Computed values

When the reaction MoOCl4 → MoOCl3* + Cl* at a full inhibitor layer of butanethiol (bound by BuSH → C4H9S* + ½ H2; 5.9 per nm²), less one molecule per cell, on clean molybdenum (110) surface (1.54 nm² supercell, gas pressure 10 Pa) is calculated with transition-state theory on optB88-vdW//r2SCAN+rVV10 (remark: not checked against measurements; an unconfirmed saddle; its electronic state is in doubt; the inhibitors move aside, over an unknown barrier; with estimated vibrations), the Arrhenius activation energy of the reaction from the adsorbed state (400 °C) is 0.04 eV, the log10 of the rate constant of the reaction from the adsorbed state in s⁻¹ (400 °C) is 12.9 and the log10 of the forward rate per site in s⁻¹, ignoring the reverse reaction (400 °C) is 4.1.

We ran transition-state theory on optB88-vdW//r2SCAN+rVV10 on the reaction HfCl4 → HfCl3* + Cl* at a full inhibitor layer of methanesulfonic acid (bound by MeSO3H → CH3SO3* + ½ H2; 6.1 per nm²), less one molecule per cell, on clean tungsten (110) surface (1.48 nm² supercell, gas pressure 10 Pa) (remark: not checked against measurements; from a constrained structure, not a true saddle; the inhibitors move aside, over an unknown barrier; the top may be a constrained point on the way into the layer; with estimated vibrations) and found that its Arrhenius activation energy of the reaction from the adsorbed state (250 °C) is 0.87 eV, its log10 of the rate constant of the reaction from the adsorbed state in s⁻¹ (250 °C) is 5.1, its log10 of the reverse rate constant in s⁻¹ (250 °C) is 4.6 and its log10 of the forward rate per site in s⁻¹, ignoring the reverse reaction (250 °C) is 2.9.